Computed values

Fe2MnNi9 (P4/mmm) by WC => magnetization M 1.21 μB per atom